Relaxed structures from a DFT study of Cu on Ga's site at the threading screw (c-type) dislocation in GaN (P63mc)

They can include metastable forms and reference structures, such as a clean host or a free molecule. Learned potentials proposed many of the starting structures, and made any amorphous part.

The defect in the dipole's cell (CuGa335N336, charge +1, net moment 1 μB), relaxed in r2SCAN:
672
Lattice="17.5781 -19.2567 2.5678 20.6375 19.2567 -2.5087 0 0 10.3674" pbc="T T T"
N 15.374 13.295 -1.377
N 16.965 10.532 -1.334
N 23.312 10.559 -1.305
N 24.888 13.331 -1.292
N 20.136 10.551 -1.241
N 18.536 13.315 -1.179
N 21.712 13.325 -1.156
N 23.28 16.095 -0.986
Ga 13.753 8.689 -0.914
Ga 26.523 8.732 -0.894
N 20.1 16.087 -0.935
Ga 15.345 11.444 -0.792
Ga 15.351 5.943 -0.661
Ga 24.939 5.974 -0.688
Ga 16.945 8.698 -0.682
Ga 23.334 8.723 -0.672
Ga 24.922 11.479 -0.735
Ga 20.139 8.714 -0.599
Ga 18.534 11.458 -0.613
Ga 21.729 11.469 -0.596
Ga 16.927 14.206 -0.557
Ga 18.551 5.959 -0.514
Ga 21.746 5.971 -0.52
Ga 20.119 14.213 -0.451
Ga 23.314 14.224 -0.507
Ga 23.355 3.232 -0.358
Ga 16.965 3.209 -0.333
Ga 20.163 3.219 -0.287
N 4.242 3.238 -0.247
Ga 18.506 16.957 -0.222
Ga 21.693 16.966 -0.217
Ga 12.201 0.461 0.016
Ga 15.394 0.466 -0.014
Ga 18.588 0.469 -0.004
Ga 21.78 0.478 0
N 32.816 3.245 0.021
N 7.492 3.225 0.059
N 9.261 0.387 0.233
Ga 2.627 2.287 0.237
Ga 23.398 -2.269 0.376
Ga 5.824 2.284 0.355
Ga 34.454 2.28 0.409
N 28.27 -3.2 0.508
Ga 13.828 -2.28 0.477
N 9.053 5.943 0.502
N 31.233 5.983 0.474
Ga 26.596 -2.275 0.631
N 29.586 3.251 0.636
Ga 31.265 2.321 0.708
N 10.621 8.696 0.697
N 29.655 8.74 0.73
Ga 24.983 -5.029 0.783
N 8.944 -3.141 0.772
N 10.741 3.209 0.806
N 7.424 -5.92 0.916
Ga 12.242 -5.017 0.903
Ga 10.632 -2.24 0.933
Ga 9.05 2.382 0.871
Ga 7.393 5.026 0.873
Ga 32.879 5.047 0.857
N 28.064 5.979 0.921
N 12.225 5.939 0.971
N 13.795 8.692 1.042
Ga 10.649 -7.762 1.137
Ga 26.565 -7.798 1.084
N 26.484 8.737 1.061
Ga 28.151 -5.029 1.203
N 31.382 -3.191 1.166
Ga 8.985 7.77 1.15
N 15.388 11.44 1.163
N 24.894 11.5 1.221
N 5.805 -3.161 1.315
N 26.528 3.16 1.317
Ga 29.714 5.056 1.312
N 15.379 5.916 1.296
N 24.916 5.949 1.267
N 16.968 8.686 1.272
N 23.318 8.719 1.282
N 18.55 11.466 1.341
Ga 9.059 -4.979 1.359
N 13.807 3.134 1.434
Ga 10.585 5.018 1.39
N 18.562 5.93 1.442
N 21.743 5.943 1.435
N 20.142 8.706 1.355
N 21.722 11.481 1.358
N 16.965 14.229 1.399
N 23.299 14.255 1.448
Ga 7.474 -7.764 1.493
Ga 29.738 -7.807 1.454
N 34.504 -3.168 1.542
Ga 12.165 7.778 1.538
Ga 28.114 7.818 1.539
N 20.127 14.239 1.503
Ga 29.757 -2.234 1.554
N 28.373 0.35 1.62
N 16.984 3.162 1.624
N 23.357 3.175 1.598
Ga 31.324 -5.055 1.703
N 7.158 -0.368 1.663
N 20.171 3.175 1.669
Ga 13.757 10.526 1.653
Ga 26.519 10.573 1.711
N 18.528 16.996 1.733
N 21.698 17.003 1.738
Ga 5.869 -5.027 1.782
N 4.155 -0.389 1.809
Ga 28.169 2.302 1.813
Ga 26.543 5.054 1.799
Ga 15.351 7.777 1.84
Ga 24.934 7.81 1.839
Ga 7.39 -2.25 1.887
N 1.01 -0.408 1.863
N 32.877 -0.383 1.919
N 36.052 -0.409 1.941
N 15.422 0.393 1.942
N 25.011 0.401 1.916
Ga 13.757 5.023 1.865
Ga 16.95 10.523 1.897
Ga 23.332 10.56 1.924
Ga 15.364 13.251 1.855
Ga 24.922 13.323 1.935
N 29.61 -0.297 2.049
N 12.254 0.289 1.971
N 18.604 0.416 1.952
N 21.798 0.42 1.956
Ga 12.233 2.218 2.05
Ga 18.548 7.788 1.995
Ga 21.742 7.803 1.995
Ga 20.138 10.546 1.989
Ga 16.957 5.038 2.092
Ga 23.349 5.056 2.071
Ga 18.535 13.288 2.051
Ga 21.726 13.304 2.072
Ga 4.24 -2.278 2.189
Ga 32.896 -2.305 2.188
N 2.612 2.351 2.193
Ga 20.154 5.048 2.154
Ga 23.311 16.06 2.24
N 15.39 -16.025 2.319
N 18.602 -16.024 2.258
N 17.022 -2.336 2.272
N 20.217 -2.327 2.253
N 23.422 -2.328 2.333
Ga 8.803 0.343 2.309
Ga 15.388 2.286 2.311
Ga 24.961 2.307 2.257
N 5.801 2.38 2.304
Ga 20.115 16.043 2.293
N 13.839 -2.36 2.428
Ga 18.574 2.298 2.388
Ga 21.766 2.306 2.382
N 34.435 2.341 2.368
N 16.999 -13.287 2.506
N 20.209 -13.286 2.513
N 18.617 -5.07 2.479
N 21.815 -5.065 2.529
N 18.608 -10.548 2.606
N 17.012 -7.81 2.627
N 20.214 -7.808 2.614
N 15.42 -5.077 2.579
N 26.652 -2.353 2.601
Ga 2.593 0.462 2.595
Ga 5.711 0.473 2.586
N 13.794 -13.278 2.657
N 23.423 -13.294 2.692
N 15.405 -10.546 2.683
N 21.815 -10.549 2.684
N 25.012 -5.059 2.737
Ga 13.85 -0.458 2.747
Ga 17.013 -0.453 2.692
Ga 26.565 -0.454 2.729
Ga 20.193 -0.447 2.691
Ga 23.381 -0.439 2.711
Ga 34.481 0.442 2.724
Ga 31.38 0.547 2.713
Ga 37.647 0.454 2.681
N 31.229 2.427 2.679
Ga 17.009 -16.972 2.814
N 13.813 -7.81 2.791
N 23.414 -7.806 2.754
N 8.964 2.27 2.828
N 7.421 5.057 2.827
N 32.848 5.086 2.813
N 25.016 -10.558 2.917
N 12.201 -10.528 2.908
N 12.231 -5.087 2.856
N 10.677 -2.419 2.893
N 26.601 -7.808 3.04
Ga 18.618 -3.201 2.971
Ga 21.803 -3.194 3.007
Ga 4.199 3.21 2.979
Ga 15.418 -14.219 3.132
Ga 18.605 -14.221 3.064
Ga 21.791 -14.223 3.149
N 10.607 -7.764 3.094
Ga 15.445 -3.207 3.061
Ga 10.717 -0.533 3.103
N 9.031 7.762 3.108
Ga 17.016 -11.468 3.238
Ga 20.2 -11.468 3.24
Ga 17.028 -5.958 3.199
Ga 20.207 -5.954 3.178
N 28.199 -5.077 3.159
Ga 24.994 -3.183 3.183
Ga 32.882 3.215 3.249
Ga 15.431 -8.713 3.339
Ga 18.613 -8.712 3.254
Ga 21.795 -8.712 3.321
Ga 23.387 -5.951 3.308
N 9.005 -4.987 3.32
Ga 7.376 3.176 3.272
N 29.636 5.04 3.272
Ga 13.83 -11.457 3.388
Ga 23.383 -11.474 3.403
N 29.785 -7.808 3.41
Ga 13.853 -5.968 3.379
Ga 12.301 -3.236 3.359
N 10.629 4.968 3.351
Ga 24.972 -8.722 3.539
N 7.429 -7.749 3.451
N 29.922 -2.491 3.503
N 12.206 7.749 3.496
N 28.068 7.801 3.495
Ga 12.239 -8.693 3.567
Ga 26.552 -5.967 3.611
N 13.788 10.527 3.609
Ga 10.652 -11.448 3.678
Ga 10.652 -5.926 3.722
N 31.408 -5.089 3.655
N 5.837 -4.977 3.741
Ga 28.193 -3.256 3.718
Ga 8.979 5.919 3.726
Ga 31.294 5.96 3.7
N 26.484 10.569 3.667
N 7.421 -2.17 3.846
N 27.969 2.256 3.764
N 13.801 4.984 3.823
N 26.47 5.039 3.756
N 15.379 7.762 3.795
N 24.898 7.801 3.794
N 15.364 13.307 3.809
Ga 9.061 -8.683 3.897
Ga 28.149 -8.726 3.874
Ga 29.655 3.219 3.873
N 18.555 7.78 3.948
N 21.727 7.794 3.949
Ga 10.572 8.69 3.925
N 16.961 10.538 3.851
N 20.133 10.555 3.943
N 23.309 10.564 3.879
N 24.886 13.332 3.892
Ga 29.746 -5.985 4.047
Ga 9.075 -3.16 3.977
N 12.245 2.176 3.995
Ga 10.567 3.134 3.998
N 16.974 5.011 4.047
N 23.314 5.036 4.025
Ga 29.702 8.73 3.958
N 18.529 13.322 4.007
N 21.709 13.328 4.028
Ga 7.473 -5.923 4.143
N 32.963 -2.267 4.14
N 4.243 -2.232 4.146
Ga 29.718 -0.708 4.108
N 20.148 5.026 4.108
Ga 28.11 5.982 4.149
N 24.885 2.277 4.211
Ga 12.157 5.926 4.197
N 23.277 16.097 4.198
N 15.39 2.246 4.265
N 18.569 2.264 4.342
N 21.739 2.273 4.336
Ga 13.751 8.693 4.269
Ga 26.52 8.735 4.29
N 20.093 16.091 4.25
Ga 31.378 -3.315 4.431
Ga 15.34 11.452 4.393
Ga 24.92 11.481 4.449
Ga 5.888 -3.172 4.539
N 2.631 0.5 4.548
N 5.84 0.534 4.519
Ga 26.508 3.26 4.545
Ga 15.349 5.946 4.523
Ga 24.927 5.989 4.496
Ga 16.942 8.702 4.502
Ga 23.33 8.729 4.512
N 16.984 -0.489 4.647
N 20.167 -0.483 4.646
N 37.652 0.49 4.636
Ga 20.136 8.718 4.584
Ga 18.53 11.463 4.571
Ga 21.726 11.473 4.588
Ga 16.918 14.216 4.629
N 13.78 -0.506 4.704
N 23.32 -0.481 4.665
N 26.395 -0.477 4.694
N 31.277 0.407 4.682
N 34.466 0.478 4.679
Ga 13.748 3.197 4.656
Ga 18.546 5.962 4.67
Ga 21.738 5.978 4.664
Ga 20.115 14.217 4.733
Ga 23.312 14.225 4.677
N 16.997 -16.917 4.771
Ga 34.509 -3.229 4.77
Ga 27.986 0.532 4.814
Ga 23.331 3.243 4.823
N 18.603 -3.226 4.926
Ga 7.501 -0.402 4.902
N 4.243 3.238 4.936
Ga 16.96 3.211 4.851
Ga 20.151 3.224 4.896
N 18.6 -14.175 5.018
N 15.395 -3.229 5.018
N 21.806 -3.225 4.962
Ga 4.248 -0.448 5.042
Ga 18.497 16.962 4.965
Ga 21.689 16.967 4.968
N 15.4 -14.179 5.088
N 21.798 -14.168 5.103
N 20.212 -5.965 5.132
N 25.009 -3.226 5.14
Ga 1.044 -0.46 5.092
Ga 32.866 -0.503 5.127
N 10.463 -0.404 5.085
N 17.004 -11.441 5.192
N 20.206 -11.44 5.193
N 18.609 -8.703 5.207
N 17.006 -5.965 5.153
Ga 36.07 -0.475 5.171
Ga 12.198 0.462 5.2
Ga 15.389 0.467 5.17
Ga 18.573 0.47 5.18
Ga 21.741 0.482 5.184
Ga 24.873 0.518 5.157
N 7.493 3.226 5.243
N 32.809 3.212 5.206
N 13.803 -11.437 5.343
N 15.404 -8.701 5.293
N 21.814 -8.708 5.275
N 13.795 -5.958 5.336
N 23.417 -5.969 5.264
N 12.166 -3.201 5.323
N 23.409 -11.453 5.357
N 9.261 0.387 5.417
Ga 2.627 2.287 5.421
Ga 15.415 -16.055 5.545
Ga 18.598 -16.05 5.486
N 12.197 -8.694 5.523
N 25.014 -8.724 5.495
Ga 17.009 -2.283 5.501
Ga 20.194 -2.28 5.481
Ga 5.824 2.284 5.539
N 10.607 -11.454 5.635
N 26.613 -5.966 5.57
Ga 23.375 -2.269 5.556
Ga 34.459 2.264 5.589
Ga 17.011 -13.3 5.736
Ga 20.192 -13.297 5.742
N 10.587 -5.928 5.682
Ga 18.61 -5.035 5.709
N 28.232 -3.182 5.676
Ga 13.825 -2.281 5.661
N 9.053 5.944 5.686
N 31.234 5.971 5.657
Ga 18.607 -10.544 5.836
N 28.196 -8.733 5.831
Ga 20.203 -7.79 5.844
Ga 15.426 -5.034 5.81
Ga 21.795 -5.034 5.758
Ga 26.545 -2.259 5.786
N 29.599 3.204 5.82
Ga 13.835 -13.291 5.886
Ga 23.375 -13.307 5.918
Ga 15.425 -10.541 5.914
Ga 21.792 -10.547 5.913
N 9.017 -8.692 5.853
Ga 17.018 -7.789 5.858
Ga 31.271 2.226 5.852
N 10.62 8.698 5.881
N 29.656 8.735 5.914
Ga 13.832 -7.784 6.022
Ga 23.387 -7.795 5.983
N 29.781 -5.958 6.003
Ga 24.971 -5.031 5.966
N 8.943 -3.141 5.957
N 10.741 3.209 5.989
Ga 32.874 5.025 6.04
Ga 24.977 -10.563 6.145
Ga 12.239 -10.534 6.135
N 7.423 -5.92 6.099
Ga 12.241 -5.017 6.087
Ga 10.631 -2.24 6.118
Ga 9.051 2.382 6.055
Ga 7.393 5.027 6.057
N 28.071 5.965 6.103
N 12.225 5.94 6.154
N 13.794 8.696 6.225
N 26.487 8.732 6.245
Ga 10.648 -7.762 6.321
Ga 26.562 -7.797 6.267
Ga 8.985 7.771 6.334
N 15.381 11.454 6.346
Ga 28.135 -5.019 6.38
N 31.343 -3.157 6.372
N 24.895 11.498 6.405
Ga 9.058 -4.979 6.543
N 5.803 -3.16 6.499
N 26.523 3.161 6.508
Ga 29.722 5.033 6.485
N 15.378 5.919 6.48
N 24.917 5.949 6.453
N 16.965 8.691 6.456
N 20.141 8.708 6.539
N 23.318 8.719 6.467
N 18.545 11.473 6.525
N 21.72 11.482 6.542
Ga 29.734 -7.801 6.637
N 13.807 3.134 6.617
Ga 10.585 5.019 6.573
N 18.56 5.933 6.625
N 21.741 5.945 6.619
N 16.953 14.244 6.583
N 23.297 14.255 6.632
Ga 7.473 -7.763 6.678
N 34.486 -3.155 6.73
Ga 29.685 -2.243 6.741
Ga 12.165 7.78 6.721
Ga 28.117 7.809 6.721
N 20.122 14.243 6.687
N 7.157 -0.368 6.847
N 16.982 3.163 6.808
N 23.353 3.177 6.782
Ga 13.754 10.532 6.837
Ga 31.31 -5.042 6.882
N 28.285 0.351 6.861
N 20.168 3.176 6.853
Ga 26.52 10.571 6.894
N 18.516 17.002 6.918
N 21.693 17.004 6.922
Ga 5.868 -5.027 6.966
N 1.003 -0.406 7.048
N 4.152 -0.389 6.993
N 29.514 -0.244 7.029
Ga 28.172 2.312 6.978
Ga 13.756 5.024 7.049
Ga 26.544 5.055 6.984
Ga 15.349 7.779 7.023
Ga 24.935 7.81 7.024
Ga 15.351 13.267 7.039
Ga 7.389 -2.25 7.071
N 36.033 -0.405 7.13
N 32.803 -0.349 7.113
N 15.42 0.394 7.126
N 18.599 0.417 7.137
N 21.788 0.422 7.144
N 24.989 0.409 7.122
Ga 16.945 10.53 7.081
Ga 23.331 10.561 7.108
Ga 24.921 13.322 7.119
N 12.253 0.289 7.155
Ga 12.234 2.218 7.234
Ga 18.546 7.791 7.179
Ga 21.741 7.804 7.18
Ga 20.135 10.55 7.173
Ga 18.527 13.295 7.234
Ga 16.956 5.039 7.276
Ga 20.153 5.05 7.339
Ga 23.347 5.057 7.256
Ga 21.723 13.306 7.256
N 18.602 -16.024 7.441
Ga 4.238 -2.278 7.374
N 20.21 -2.326 7.437
Ga 32.875 -2.275 7.37
Ga 24.958 2.314 7.446
N 2.612 2.351 7.377
Ga 23.308 16.06 7.424
N 15.39 -16.029 7.501
N 17.019 -2.336 7.456
N 23.406 -2.326 7.515
Ga 8.801 0.343 7.493
Ga 15.388 2.287 7.495
N 34.436 2.346 7.548
N 5.801 2.379 7.488
Ga 20.107 16.047 7.476
N 13.838 -2.36 7.612
Ga 18.573 2.299 7.572
Ga 21.764 2.308 7.567
N 16.998 -13.289 7.69
N 20.209 -13.287 7.696
N 18.614 -5.07 7.664
N 21.811 -5.066 7.713
N 13.789 -13.289 7.842
N 18.607 -10.549 7.789
N 17.01 -7.811 7.811
N 20.212 -7.809 7.798
N 15.419 -5.078 7.763
N 26.612 -2.356 7.763
Ga 2.589 0.462 7.779
Ga 5.71 0.474 7.77
N 31.229 2.405 7.841
N 23.423 -13.294 7.876
N 21.814 -10.55 7.867
N 15.402 -10.55 7.867
N 23.412 -7.807 7.938
N 25.002 -5.06 7.923
Ga 13.849 -0.458 7.931
Ga 17.011 -0.453 7.877
Ga 26.544 -0.466 7.909
Ga 20.19 -0.446 7.877
Ga 23.373 -0.439 7.9
Ga 34.444 0.449 7.898
Ga 37.636 0.455 7.864
Ga 17.011 -16.974 7.997
N 13.812 -7.812 7.975
N 12.23 -5.088 8.04
Ga 31.266 0.529 7.984
N 8.964 2.27 8.012
N 7.421 5.057 8.01
N 32.846 5.079 7.994
N 25.016 -10.558 8.1
N 12.2 -10.532 8.091
N 10.676 -2.42 8.078
Ga 18.604 -14.222 8.248
N 26.599 -7.807 8.223
Ga 15.444 -3.208 8.245
Ga 18.615 -3.201 8.155
Ga 21.796 -3.195 8.19
Ga 4.198 3.211 8.163
Ga 15.417 -14.224 8.316
Ga 21.791 -14.223 8.333
N 10.607 -7.767 8.278
N 28.185 -5.063 8.338
Ga 10.716 -0.533 8.287
N 9.032 7.761 8.292
Ga 17.015 -11.469 8.422
Ga 20.199 -11.468 8.424
Ga 18.612 -8.713 8.438
Ga 17.026 -5.96 8.383
Ga 20.205 -5.955 8.362
Ga 24.976 -3.185 8.365
Ga 32.877 3.204 8.424
N 29.645 5.041 8.445
Ga 15.429 -8.716 8.523
Ga 21.794 -8.713 8.505
Ga 23.382 -5.954 8.492
N 9.005 -4.988 8.504
Ga 12.3 -3.237 8.543
Ga 7.376 3.176 8.456
N 10.63 4.968 8.535
Ga 13.827 -11.464 8.572
Ga 23.382 -11.474 8.586
N 7.429 -7.751 8.635
N 29.781 -7.799 8.593
Ga 13.852 -5.969 8.563
Ga 24.971 -8.722 8.723
N 29.808 -2.402 8.678
N 12.207 7.747 8.679
N 28.071 7.797 8.677
Ga 12.238 -8.697 8.75
Ga 26.547 -5.967 8.794
N 31.386 -5.059 8.832
N 13.792 10.521 8.792
Ga 10.652 -11.456 8.861
Ga 10.652 -5.927 8.906
N 5.836 -4.978 8.925
Ga 28.141 -3.241 8.908
N 28.048 2.205 8.943
N 26.492 5.013 8.941
Ga 8.98 5.918 8.91
Ga 31.298 5.963 8.883
N 26.485 10.566 8.85
N 7.421 -2.17 9.03
Ga 29.696 3.23 9.049
N 13.803 4.983 9.007
N 15.382 7.759 8.979
N 24.905 7.79 8.979
Ga 9.061 -8.687 9.08
Ga 28.148 -8.724 9.057
N 18.559 7.776 9.132
N 21.732 7.789 9.133
Ga 10.573 8.687 9.108
Ga 29.703 8.73 9.141
Ga 29.732 -5.975 9.23
Ga 9.074 -3.161 9.161
N 12.247 2.176 9.179
Ga 10.568 3.133 9.182
N 16.977 5.008 9.231
N 23.325 5.026 9.209
Ga 7.472 -5.924 9.326
N 4.241 -2.232 9.329
N 32.933 -2.229 9.323
N 20.154 5.021 9.292
Ga 28.119 5.979 9.334
N 15.394 2.246 9.449
N 24.922 2.267 9.397
Ga 12.158 5.924 9.381
N 18.577 2.263 9.527
N 21.757 2.269 9.521
Ga 31.335 -3.284 9.592
Cu 30.093 -0.832 9.592
Ga 5.887 -3.172 9.723
N 2.628 0.5 9.732
N 5.839 0.533 9.702
Ga 26.552 3.231 9.731
N 16.994 -0.488 9.832
N 20.192 -0.481 9.832
N 37.646 0.493 9.819
Ga 13.751 3.196 9.84
N 13.784 -0.506 9.888
N 23.387 -0.479 9.854
N 26.582 -0.465 9.861
N 34.45 0.498 9.854
N 16.996 -16.916 9.954
Ga 34.487 -3.213 9.952
Ga 28.171 0.551 10.028
N 31.234 0.565 9.998
N 18.61 -3.224 10.111
N 21.822 -3.22 10.148
Ga 7.501 -0.402 10.085
N 18.6 -14.175 10.202
N 15.399 -3.228 10.202
Ga 4.247 -0.448 10.226
N 15.401 -14.179 10.271
N 21.798 -14.168 10.286
N 17.009 -5.964 10.337
N 20.217 -5.963 10.316
N 25.042 -3.213 10.329
Ga 1.039 -0.459 10.274
Ga 32.856 -0.462 10.332
Ga 36.058 -0.467 10.35
N 10.464 -0.404 10.269
Ga 24.972 0.501 10.322
N 17.004 -11.441 10.375
N 20.207 -11.439 10.377
N 18.61 -8.702 10.391
N 23.425 -5.964 10.449
N 23.41 -11.453 10.541
N 13.803 -11.439 10.526
N 15.404 -8.701 10.477
N 21.816 -8.706 10.459
N 13.797 -5.957 10.519
N 12.168 -3.201 10.507
Ga 15.414 -16.056 10.729
Ga 18.597 -16.05 10.669
N 12.198 -8.694 10.707
N 25.016 -8.724 10.679
Ga 17.014 -2.282 10.685
Ga 20.205 -2.279 10.665
N 10.609 -11.453 10.818
N 26.622 -5.968 10.753
Ga 17.011 -13.299 10.919
Ga 20.193 -13.297 10.925
N 10.588 -5.928 10.865
Ga 18.613 -5.033 10.893
Ga 21.8 -5.031 10.942
Ga 18.607 -10.543 11.02
N 9.018 -8.693 11.036
N 28.198 -8.736 11.014
Ga 17.019 -7.788 11.041
Ga 20.205 -7.788 11.028
Ga 15.428 -5.034 10.993
Ga 13.834 -13.294 11.067
Ga 23.376 -13.307 11.102
Ga 15.424 -10.541 11.097
Ga 21.792 -10.546 11.096
Ga 13.833 -7.784 11.205
Ga 23.39 -7.793 11.167
N 29.792 -5.969 11.186
Ga 24.978 -10.563 11.328
Ga 12.241 -10.533 11.319
